DFT results

amorphous WO3 with 4.1 OH per nm² (a model of tungsten's native oxide), reaction O-H* + HfCp2Me2 → O-Hf(C5H5)2Me* + CH4 (HfCp2Me2 = bis(cyclopentadienyl)dimethylhafnium), 1.46 nm² cell / r2SCAN+rVV10 (remark: one patch of a glass that a learned potential made) / q$_{Bader}$ of the reacting O atom at the transition state: -1.07 e / q$_{Bader}$ of the reacting H atom at the transition state: 0.55 e / q$_{Bader}$ of the reacting Hf atom at the transition state: 2.17 e / q$_{Bader}$ of the reacting C atom at the transition state: -0.53 e